First-principles data

## Rb3Na2Br5 (space group No. 139), +4.5% (001) biaxial strain
PBE results
V/N: 40.6 Å3/atom

## MgZnO2 (space group No. 156)
optB88-vdW results
V/N: 12.2 Å3/atom

## CoNiSSe (space group No. 187)
r2SCAN results
mean density of states in a window of roughly ±0.4 eV centred on EF: 0.774 states/eV per atom

## In2GaN2As (space group No. 44)
PBEsol results
frequency of the lowest Γ-point optical mode (negative values denote imaginary frequencies): 65.06 cm⁻¹